First-principles data

| Formula | Space group | Case | Method | Remark | Result |
|---|---|---|---|---|---|
| BaPdNiSi | No. 160 | - | DFT-r2SCAN | - | phonon resistivity ρph perpendicular to c at T = 300 K 13.08 μΩ cm; e-ph resistivity at 300 K (I ∥ c) 154.6 μΩ cm; λ 0.493; electron mean free path λ (300 K) 5.927 nm |
| Ag2InGaO4 | Pnnm | - | DFT-PBEsol | - | mean atomic volume 13.2 Å³/atom |
| YGaO2S | P4mm | - | MACE-MPA-0+D3(BJ) (machine-learned potential) | - | mean atomic volume 15.3 Å³/atom |
| CdGaAlSTe2Se | No. 1 | - | DFT-r2SCAN | doubtful | mh* (harmonic average over directions) 0.373 m_0 |
| ZnInGaS3Te | No. 1 | - | DFT-r2SCAN | - | formation energy from the elements -0.76 eV/atom |
| La3YP4 | No. 221 | - | DFT-r2SCAN | - | B0 78 GPa |
| Ta4Ti3 | No. 191 | - | r2SCAN+rVV10 | - | density of states N(E) averaged over approximately EF ± 0.2 eV 1.577 states/eV per atom |
| rutile OsO2 | - | shear strain of +5.4% between the [110] and [001] directions | DFT (LDA) | - | density of states N(E) averaged over approximately EF ± 0.2 eV 0.534 states/eV per atom |
| BaHfN2 | No. 129 | - | DFT-PBEsol | doubtful | average ε∞ 7.564; mean long-wavelength refractive index 2.750 |
| Ta2Nb2CN | No. 156 | biaxial ε∥ = +2%, (0001) plane | PET-MAD-S 1.6 (machine-learned potential) | - | energy difference ΔE with respect to the unstrained lattice 11.93 meV per atom; mean biaxial stress (tension positive) 6.879 GPa |
| GaBP2 | No. 160 | biaxial ε∥ = +0.5%, (10-10) plane | HLE17 | - | calculated smallest valence-to-conduction band gap at the same k-point 1.595 eV |
| Al2BAs3 | No. 156 | - | PBEsol on HSE06 bands + SOC | - | electron mobility (directional average, 300 K) 1594 cm² V⁻¹ s⁻¹; μe in the basal plane at 300 K 2049 cm² V⁻¹ s⁻¹; mobility of electrons parallel to the c axis at T = 300 K 683.0 cm² V⁻¹ s⁻¹; μn (∥ strain plane, avg., 300 K) 2049 cm² V⁻¹ s⁻¹; electron mobility μe normal to the strain plane at 300 K 683.0 cm² V⁻¹ s⁻¹; direction-averaged hole drift mobility at 300 K 449.9 cm² V⁻¹ s⁻¹ |
| BaLaAuS3 | Cmcm | on the lattice of BaLaAgS3 | DD-r2SCANH | - | calculated band-gap energy 2.96 eV |
| Nb2Pd | No. 69 | biaxial ε∥ = +1%, (100) plane | HSE12s | - | lowest zone-center optical phonon frequency (negative if imaginary) 71.97 1/cm |
| NbPt2 | No. 71 | uniaxial [010] strain of +3%, laterally clamped | HISS | - | density of states N(E) averaged over approximately EF ± 0.2 eV 0.399 states/eV per atom; mean carrier speed at the Fermi energy 8.262 10⁵ m/s; energy difference ΔE with respect to the unstrained lattice 17.23 meV per atom; uniaxial stress (tension positive) 11.61 GPa |
| MgScNO | No. 123 | uniaxial strain ∥ [001]: +2.4% | SCAN | - | energy difference ΔE with respect to the unstrained lattice 5.384 meV per atom; uniaxial stress (tension positive) 6.872 GPa |